Computed values

* low-density non-crystalline InGaZnO4 (mass density 5.24 g/cm³), Zn atom (bonded to 4 O; 3.50 Å from the defect) at interstitial H (charge -1; as H on metal; nearest metals Zn at 1.8 Å, In at 1.9 Å, In at 2.8 Å, Ga at 2.8 Å and In at 3.1 Å): LAK on r2SCAN geometries (remark: such values missed their lab check; a learned potential made the glass; usually not the lowest form at this charge) ⁶⁷Zn quadrupole coupling constant (C_Q) 19.8 MHz